compound, symmetry, method, remark, formation enthalpy [eV per atom]
monoclinic Ca6SSe5, "C2/m, monoclinic", PET-OMat-S+D3(BJ) (machine-learned potential), -, -2.13
monoclinic Ga3Hg3Sb2AsTe3, "Cm, monoclinic", rev-vdW-DF2, doubtful: it includes the strain energy of another functional's geometry, -0.10